Calculated properties

[PBEsol] Al2YLaO6 (I-42m), +0.8% uniaxial strain parallel to [100]: lattice parameter c = 7.527 Å, density = 5.978 g/cm3, average nearest-neighbor distance ⟨dNN⟩ = 1.994 Å, minimum first-shell coordination distance d_min of Y = 2.329 Å, d_max from Y to its first coordination shell = 2.652 Å, ⟨ε⊥⟩ = -0.175 %
[PBE] Ni5Fe2Pt3 (P4/mmm) (remark: doubtful): lattice parameter c = 13.77 Å
[PBEsol] AlAg (R-3m), -1% uniaxial strain parallel to [1-100]: lattice parameter c = 13.19 Å, density = 6.917 g/cm3, average nearest-neighbor distance ⟨dNN⟩ = 2.752 Å, minimum first-shell coordination distance d_min of Ag = 2.752 Å, d_max from Ag to its first coordination shell = 2.946 Å, ⟨ε⊥⟩ = 0.521 %
[PBEsol] Al5Rh2 (P6_3/mmc), +0.5% (10-10) biaxial strain: lattice parameter c = 7.868 Å, density = 5.343 g/cm3, average nearest-neighbor distance ⟨dNN⟩ = 2.463 Å, minimum first-shell coordination distance d_min of Al = 2.437 Å, d_max from Al to its first coordination shell = 3.088 Å, εzz (z normal to the (10-10) plane) = -0.360 % [observed: unstrained Al5Rh2 (D8_11, P63/mmc): a = 7.893, c = 7.854 Å]
[PBEsol] shandite-type Tl2Ni3S2, -3% (10-10) biaxial strain: lattice parameter c = 13.29 Å, density = 9.535 g/cm3, average nearest-neighbor distance ⟨dNN⟩ = 2.289 Å, minimum first-shell coordination distance d_min of Tl = 2.628 Å, d_max from Tl to its first coordination shell = 2.760 Å, εzz (z normal to the (10-10) plane) = 3.418 %
[PBE] IrMn3N (P-4m2), -1.6% uniaxial strain parallel to [100]: lattice parameter c = 3.873 Å, density = 10.79 g/cm3, average nearest-neighbor distance ⟨dNN⟩ = 2.064 Å, minimum first-shell coordination distance d_min of Mn = 1.906 Å, d_max from Mn to its first coordination shell = 1.941 Å, ⟨ε⊥⟩ = 0.342 %
[LDA] CoNiIn2 (P4/mmm), +2% biaxial strain in the (100) plane: lattice parameter c = 6.308 Å, density = 9.973 g/cm3, average nearest-neighbor distance ⟨dNN⟩ = 2.657 Å, minimum first-shell coordination distance d_min of Co = 2.653 Å, d_max from Co to its first coordination shell = 2.653 Å, εzz (z normal to the (100) plane) = -2.796 %
[PBE] ZnCuSSe (P3m1), +2% (10-10) biaxial strain: lattice parameter c = 6.666 Å, density = 4.755 g/cm3, average nearest-neighbor distance ⟨dNN⟩ = 2.347 Å, minimum first-shell coordination distance d_min of S = 2.322 Å, d_max from S to its first coordination shell = 2.356 Å, εzz (z normal to the (10-10) plane) = -2.097 %
[PBEsol] Al7As6Sb (I-4m2) (remark: doubtful): lattice parameter c = 40.17 Å
[PBE] MgGePBi (R3m), -0.8% uniaxial strain along [1-100] (remark: doubtful: the k-mesh, or the interpolation on it, may be too coarse): lattice parameter c = 27.94 Å, ⟨ε⊥⟩ = 0.097 %
[PBE] MgCaF4 (P4/mmm), +1% (100) biaxial strain: lattice parameter c = 5.370 Å, density = 3.163 g/cm3, average nearest-neighbor distance ⟨dNN⟩ = 2.248 Å, minimum first-shell coordination distance d_min of Mg = 2.220 Å, d_max from Mg to its first coordination shell = 2.248 Å, εzz (z normal to the (100) plane) = -0.944 %
[rVV10] CdCl2-type CoCl2, +0.8% uniaxial strain parallel to [11-20]: lattice parameter c = 17.02 Å, density = 3.443 g/cm3, average nearest-neighbor distance ⟨dNN⟩ = 2.449 Å, minimum first-shell coordination distance d_min of Cl = 2.449 Å, d_max from Cl to its first coordination shell = 2.461 Å, ⟨ε⊥⟩ = -0.251 % [observed: unstrained CoCl2 (CdCl2 type, R-3m): c = 17.43 Å; unstrained CoCl2 (hexagonal, R-3m): density = 3.36 g/cm³ (298 K)]
[PBEsol] Sr2FeVO6 (P4/mmm) (remark: doubtful): lattice parameter c = 7.619 Å
[PBE+D3(BJ)] ordered ZrSSe0.5Te0.5 (P3m1) (remark: doubtful): lattice parameter c = 12.65 Å
[PBE+D3(BJ)] Mo3ReS5Se3 (Pm), -0.75% biaxial strain in the (001) plane (remark: doubtful: the cell may not be fully relaxed): lattice parameter c = 12.37 Å, average nearest-neighbor distance ⟨dNN⟩ = 2.427 Å, minimum first-shell coordination distance d_min of Se = 2.509 Å, d_max from Se to its first coordination shell = 2.547 Å, εzz (z normal to the (001) plane) = 0.245 %
[PBE] Sn2SSe (P4/mmm), -1.6% uniaxial strain along [100]: lattice parameter c = 5.960 Å, density = 5.508 g/cm3, average nearest-neighbor distance ⟨dNN⟩ = 2.969 Å, minimum first-shell coordination distance d_min of Sn = 2.969 Å, d_max from Sn to its first coordination shell = 2.980 Å, ⟨ε⊥⟩ = 0.524 %
[PBE] Cd2MgGeO4 (Amm2) (remark: doubtful): lattice parameter c = 9.326 Å
[PBEsol] R8 Ge (R-3), -2.25% (11-20) biaxial strain: lattice parameter c = 5.728 Å, density = 6.043 g/cm3, average nearest-neighbor distance ⟨dNN⟩ = 2.463 Å, minimum first-shell coordination distance d_min of Ge = 2.456 Å, d_max from Ge to its first coordination shell = 2.520 Å, εzz (z normal to the (11-20) plane) = 1.478 % [observed: unstrained Ge (diamond type, Fd-3m): density = 5.35 g/cm³]
[PBEsol] ordered Ge1.5Si1.5N4 (P-6), +1.5% uniaxial strain parallel to [1-100]: lattice parameter c = 3.001 Å, density = 4.245 g/cm3, average nearest-neighbor distance ⟨dNN⟩ = 1.775 Å, minimum first-shell coordination distance d_min of Ge = 1.833 Å, d_max from Ge to its first coordination shell = 1.874 Å, ⟨ε⊥⟩ = -0.432 %
[PBEsol] AuMn (C2/m), -1.5% (100) biaxial strain (remark: doubtful: a label or description may not fit the structure that was computed): lattice parameter c = 4.604 Å, εzz (z normal to the (100) plane) = 1.349 %
[PBE] beta-Si3N4 (P6_3/m), +2% uniaxial strain parallel to [1-100]: lattice parameter c = 2.919 Å, density = 3.104 g/cm3, average nearest-neighbor distance ⟨dNN⟩ = 1.749 Å, minimum first-shell coordination distance d_min of Si = 1.747 Å, d_max from Si to its first coordination shell = 1.762 Å, ⟨ε⊥⟩ = -0.522 % [observed: unstrained Si3N4 (P63/m): density = 3.2 g/cm³ (ceramic, hot-pressed, >95% Si3N4); unstrained Si3N4 (β, P63/m): a = 7.608, c = 2.91 Å]
[PBEsol] Sn2Zn3Pt3 (Pmm2) (remark: doubtful): lattice parameter c = 5.822 Å, d_max from Sn to its first coordination shell = 3.322 Å
[r2SCAN] Sn2HgPb2Te5 (P4mm), -1% (001) biaxial strain: lattice parameter c = 16.08 Å, density = 7.938 g/cm3, average nearest-neighbor distance ⟨dNN⟩ = 3.084 Å, minimum first-shell coordination distance d_min of Hg = 2.866 Å, d_max from Hg to its first coordination shell = 3.156 Å, εzz (z normal to the (001) plane) = 0.141 %
[PBEsol] ordered In0.25Ga0.25Al0.5P (R3m), +1.5% (10-10) biaxial strain: lattice parameter c = 39.22 Å, density = 3.424 g/cm3, average nearest-neighbor distance ⟨dNN⟩ = 2.399 Å, minimum first-shell coordination distance d_min of Al = 2.374 Å, d_max from Al to its first coordination shell = 2.410 Å, εzz (z normal to the (10-10) plane) = -1.014 %